compound	system	theory	remark	result
a-GaZnO (Ga:Zn = 1:5)	Zn atom (bonded to 4 O at 1.94 to 2.15 Å), melt-quench model no. 3, without defects	HSE06 on r²SCAN geometries	such values missed their lab check; a learned potential made the glass	quadrupole coupling C_Q of ⁶⁷Zn 17.5 MHz
a-InZnO (In:Zn = 1:1)	Zn atom (with a share of the trapped electrons; neighbours O at 1.94 and 1.99 Å; H at 1.88 Å; nearest metal Zn at 2.76 Å; 1.88 Å from the defect) at an O vacancy holding one H (charge -1; as H on metal; the missing O was bonded to 1 In and 2 Zn; nearest metals Zn at 1.8 Å, In at 2.4 Å, Zn at 2.4 Å, In at 3.4 Å and Zn at 3.7 Å)	LAK on r²SCAN geometries	such values missed their lab check; a learned potential made the glass; it may ionize in a larger cell; metals trap two of the electrons, and in HSE06 such forms are almost never as stable as charge +1	quadrupole coupling C_Q of ⁶⁷Zn 15.2 MHz; field-gradient asymmetry η 0.75
amorphous In-Ga-Zn oxide (In:Ga:Zn = 2:1:2)	Zn atom (bonded to 4 O; 3.45 Å from the defect) at interstitial H (charge -1; as H on metal; nearest metals Zn at 1.6 Å, In at 1.9 Å, Ga at 3.4 Å, Zn at 3.5 Å and Zn at 3.5 Å)	HSE06 on r²SCAN geometries	such values missed their lab check; a learned potential made the glass; usually not the lowest form at this charge	quadrupole coupling C_Q of ⁶⁷Zn 24.0 MHz
a-InGaZnO (In:Ga:Zn = 2:1:3)	Zn atom (bonded to 4 O at 1.93 to 2.16 Å) (the higher in coupling of 2 such), melt-quench model no. 6, without defects	r²SCAN	such values missed their lab check; a learned potential made the glass	quadrupole coupling C_Q of ⁶⁷Zn 22.0 MHz; field-gradient asymmetry η 0.86
a-GaZnO (Ga:Zn = 2:1)	Zn atom (bonded to 4 O at 1.89 to 2.02 Å), melt-quench model no. 3, without defects	HSE06 on r²SCAN geometries	such values missed their lab check; a learned potential made the glass	quadrupole coupling C_Q of ⁶⁷Zn 18.3 MHz
a-GaZnO (Ga:Zn = 1:2)	Zn atom (bonded to 4 O; 3.15 Å from the defect) at interstitial H (charge -1; as H on metal; nearest metals Zn at 1.6 Å, Zn at 1.7 Å, Zn at 2.9 Å, Zn at 3.1 Å and Ga at 3.2 Å)	r²SCAN	such values missed their lab check; a learned potential made the glass; usually not the lowest form at this charge; the sign means little, as η is near 1	quadrupole coupling C_Q of ⁶⁷Zn -15.7 MHz; field-gradient asymmetry η 0.98
amorphous In-Ga-Zn oxide (In:Ga:Zn = 1:2:1)	Zn atom (bonded to 4 O; 2.35 Å from the defect) at interstitial H (charge +1; as a hydroxyl; nearest metals Zn at 2.4 Å, Ga at 2.4 Å, In at 2.6 Å, In at 2.6 Å and In at 2.7 Å)	LAK on r²SCAN geometries	such values missed their lab check; a learned potential made the glass	quadrupole coupling C_Q of ⁶⁷Zn 25.3 MHz
a-InGaZnO (In:Ga:Zn = 1:1:4)	Zn atom (bonded to 4 O; 3.49 Å from the defect) at an O vacancy holding one H (charge +1; as H on metal; the missing O was bonded to 2 Ga and 2 Zn; nearest metals Ga at 1.8 Å, Ga at 1.9 Å, Zn at 2.5 Å, Zn at 2.7 Å and Zn at 3.3 Å)	r²SCAN	such values missed their lab check; a learned potential made the glass; includes a lasting rearrangement of the glass	quadrupole coupling C_Q of ⁶⁷Zn 14.0 MHz; field-gradient asymmetry η 0.30
a-InZnO (In:Zn = 1:2)	Zn atom (bonded to 4 O; 2.69 Å from the defect) at interstitial H (charge +1; as a hydroxyl; nearest metals Zn at 2.3 Å, Zn at 2.4 Å, Zn at 2.5 Å, In at 2.6 Å and Zn at 2.7 Å)	HSE06 on r²SCAN geometries	such values missed their lab check; a learned potential made the glass; includes a lasting rearrangement of the glass	quadrupole coupling C_Q of ⁶⁷Zn 9.7 MHz
a-InGaZnO (In:Ga:Zn = 1:3:6)	Zn atom (bonded to 4 O at 1.88 to 2.04 Å), melt-quench model no. 5, without defects	HSE06 on r²SCAN geometries	such values missed their lab check; a learned potential made the glass	quadrupole coupling C_Q of ⁶⁷Zn -21.4 MHz
a-InGaZnO (In:Ga:Zn = 5:1:6)	Zn atom (bonded to 4 O; 3.08 Å from the defect) at interstitial H (charge +1; as a hydroxyl; nearest metals In at 2.6 Å, Zn at 2.7 Å, In at 2.8 Å, In at 2.8 Å and Ga at 2.9 Å)	LAK on r²SCAN geometries	such values missed their lab check; a learned potential made the glass	quadrupole coupling C_Q of ⁶⁷Zn 9.2 MHz
a-InGaZnO (In:Ga:Zn = 4:1:1)	Zn atom (bonded to 4 O; 3.68 Å from the defect) at an O vacancy with one H 4.0 Å away (charge -1; as H on metal; the missing O was bonded to 4 In; the metals nearest to the vacant site are In at 1.7 Å, In at 1.9 Å, In at 2.0 Å, Zn at 3.7 Å and Ga at 3.8 Å)	HSE06 on r²SCAN geometries	such values missed their lab check; a learned potential made the glass; metals trap two of the electrons, and in HSE06 such forms are almost never as stable as charge +1	quadrupole coupling C_Q of ⁶⁷Zn -27.0 MHz
a-GaZnO (Ga:Zn = 1:1)	Zn atom (bonded to 4 O at 1.91 to 1.99 Å), melt-quench model no. 7, without defects	HSE06 on r²SCAN geometries	such values missed their lab check; a learned potential made the glass	quadrupole coupling C_Q of ⁶⁷Zn 19.4 MHz
amorphous In-Ga-Zn oxide (In:Ga:Zn = 10:1:1)	Zn atom (bonded to 4 O; 3.70 Å from the defect) at an O vacancy holding two H (charge 0; as two H on metals; the missing O was bonded to 2 In and 1 Ga; nearest metals In at 1.8 Å, In at 2.1 Å, Ga at 2.9 Å, In at 3.2 Å and In at 3.5 Å)	HSE06 on r²SCAN geometries	such values missed their lab check; a learned potential made the glass	quadrupole coupling C_Q of ⁶⁷Zn 17.5 MHz
a-InZnO (In:Zn = 1:3)	Zn atom (bonded to 4 O; 3.82 Å from the defect) at interstitial H (charge -1; as a hydroxyl; nearest metals Zn at 2.3 Å, Zn at 2.5 Å, Zn at 2.7 Å, In at 2.7 Å and In at 2.7 Å)	HSE06 on r²SCAN geometries	such values missed their lab check; a learned potential made the glass; it may ionize in a larger cell; metals trap two of the electrons, and in HSE06 such forms are almost never as stable as charge +1	quadrupole coupling C_Q of ⁶⁷Zn 20.0 MHz
a-InGaZnO (In:Ga:Zn = 4:2:3)	Zn atom (bonded to 4 O; 3.64 Å from the defect) at an O vacancy with one H 3.4 Å away (charge -1; as H on metal; the missing O was bonded to 1 In, 1 Ga and 2 Zn; the metals nearest to the vacant site are In at 1.4 Å, In at 2.1 Å, In at 2.1 Å, Zn at 3.0 Å and Ga at 3.4 Å)	HSE06 on r²SCAN geometries	such values missed their lab check; a learned potential made the glass; metals trap two of the electrons, and in HSE06 such forms are almost never as stable as charge +1; the sign means little, as η is near 1	quadrupole coupling C_Q of ⁶⁷Zn 24.0 MHz